compound & space group & system & method & remark & formation energy [eV] \\
\hline
Br2CsIn & C2/c, #15 & neutral V_Br center, 32-atom cell, from the pure elements & DFT-LDA & doubtful: it includes the strain energy of another functional's geometry & 3.73 \\
Ca2O4Ti & Fddd, #70 & neutral V_O center, 28-atom cell, from the pure elements & r2SCAN+rVV10 & doubtful: it includes the strain energy of another functional's geometry & 6.38 \\
AlCNb & P4/nmm, #129 & neutral V_Al center, 48-atom cell, from the pure elements & r2SCAN meta-GGA & - & 0.34 \\
C2Hf4N3Nb & Cm, #8 & neutral V_Hf center (site 2 of 4), 30-atom cell, from the pure elements & r2SCAN+SOC & doubtful: it includes the strain energy of another functional's geometry & 3.64 \\